## InGaZnO₄ (amorphous), O atom (bonded to 1 In and 2 Ga; 3.16 Å from the defect) at an O vacancy holding one H (charge -1; as H on metal; the missing O was bonded to 3 In and 1 Ga; nearest metals In at 2.1 Å, In at 2.3 Å, Ga at 2.4 Å, In at 2.6 Å and Ga at 3.7 Å)
HSE06 on r2SCAN geometries results
remark: such values missed their lab check; a learned potential made the glass; metals trap two of the electrons, and in HSE06 such forms are almost never as stable as charge +1
C_Q (e²qQ/h) of ¹⁷O: 5.78 MHz